Crystal; Symmetry; Theory; Shear modulus G [GPa]; Young's modulus E [GPa]
Nb3Ni2Si; Fd-3m; r2SCAN meta-GGA; 64; 174